| formula | symmetry | case | method | result |
|---|---|---|---|---|
| ordered In0.5Ga0.5Se | Pmma | isolated sheet, 1 monolayer | HSE06+D3 | CBM depth below vacuum 3.85 eV |
| Sr3Co2O4Cl2(101) surface | I4/mmm | 11.4 Å slab | MACE-MPA-0 (machine-learned potential) | surface energy 0.69 J m⁻² |
| TaPtS2Se2 | Cm | isolated sheet, 3L | HSE06+D3(BJ) | D(E) averaged from about 0.2 eV below to about 0.2 eV above E_F 0.490 states/eV per atom |
| W2Mo8AlNi | P-1 | - | EAM (force field) | v_t (polycrystal) 3.072 km/s; θ_D^el 408.9 K |